Simulation summary

At the r2SCAN+rVV10//rev-vdW-DF2 level, Ta((CH3)3CNH2)N adsorbed on N-terminated ε-TaN(10-11) (remark: the same calculation in rev-vdW-DF2 missed its lab check) shows a formation energy taking Ta(s), CH4(g), NH3(g) and H2(g) as the reference states of 0.57 eV.
According to HSE06 (relaxed in HSE06), Cl_i in a-In-Ga-O (In:Ga = 1:5) (at a site where it rests at charge -1 as a chloride ion, with Cl bonded to Ga at 2.43 Å, Fermi level at the conduction band minimum, against ½Cl2) (remark: a learned potential made the glass; not checked against measurements; one site in one model) has an E_form, charge state -1 of -1.45 eV.